DFT results

an optimally tuned hybrid (PBE-based) predicts that Cu2MgSiS4 in Pmn21 has a tuned short-range exact-exchange admixture of 25.6 % and a Wannier spread Ω of the orbital used for tuning of 3.56 Å². an optimally tuned hybrid (PBE-based) gives Hf2ZrGeO8 in I-42m a tuned short-range exact-exchange admixture of 25.9 % and a Wannier spread Ω of the orbital used for tuning of 1.14 Å². an optimally tuned hybrid (PBE-based) predicts that Cu2MoSe4 in I-42m has a tuned short-range exact-exchange admixture of 21.2 % and a Wannier spread Ω of the orbital used for tuning of 2.76 Å². an optimally tuned hybrid (PBE-based) gives Li2CdSnS4 in Pmn21 a tuned short-range exact-exchange admixture of 31.9 % and a Wannier spread Ω of the orbital used for tuning of 1.92 Å². an optimally tuned hybrid (PBE-based) predicts that Cd2K3SbO6 in No. 12 has a tuned short-range exact-exchange admixture of 22.9 % and a Wannier spread Ω of the orbital used for tuning of 1.45 Å². an optimally tuned hybrid (PBE-based) predicts that SnIn2ZnP4 in No. 121 has a tuned short-range exact-exchange admixture of 21.8 % and a Wannier spread Ω of the orbital used for tuning of 3.44 Å². an optimally tuned hybrid (PBE-based) gives chalcopyrite MgSiAs2 in I-42d a tuned short-range exact-exchange admixture of 28.7 % and a Wannier spread Ω of the orbital used for tuning of 3.28 Å². an optimally tuned hybrid (PBE-based) gives Ta2Bi4O11 in No. 2 a tuned short-range exact-exchange admixture of 21.7 % and a Wannier spread Ω of the orbital used for tuning of 1.19 Å². an optimally tuned hybrid (PBE-based) gives YIn(PO4)2 in I-4m2 a tuned short-range exact-exchange admixture of 32.6 % and a Wannier spread Ω of the orbital used for tuning of 0.87 Å². an optimally tuned hybrid (PBE-based) predicts that wurtzite-derived zinc silicon nitride has a tuned short-range exact-exchange admixture of 26.0 % and a Wannier spread Ω of the orbital used for tuning of 1.36 Å². an optimally tuned hybrid (PBE-based) predicts that wurtzite-stannite copper cadmium germanium sulfide in No. 31 has a tuned short-range exact-exchange admixture of 26.0 % and a Wannier spread Ω of the orbital used for tuning of 0.63 Å². an optimally tuned hybrid (PBE-based) gives Nb2Mg4O9 in No. 165 a tuned short-range exact-exchange admixture of 28.8 % and a Wannier spread Ω of the orbital used for tuning of 0.93 Å². an optimally tuned hybrid (PBE-based) gives weberite-type calcium pyroantimonate a tuned short-range exact-exchange admixture of 28.6 % and a Wannier spread Ω of the orbital used for tuning of 1.00 Å². an optimally tuned hybrid (PBE-based) predicts that silicon monotelluride in No. 36 has a tuned short-range exact-exchange admixture of 30.1 % and a Wannier spread Ω of the orbital used for tuning of 3.22 Å². an optimally tuned hybrid (PBE-based) predicts that Ruddlesden–Popper Zr2Ba3O7 has a tuned short-range exact-exchange admixture of 23.8 % and a Wannier spread Ω of the orbital used for tuning of 1.54 Å².